crystal	space group	system	theory	average volume per atom [Å³/atom]
Sn2NbSe5S	Cm	-	r²SCAN+D3(BJ)	25
AlAsSSe3	P1	-0.8% uniaxial strain along [010]	PET-MAD-S 1.6 (machine-learned potential)	27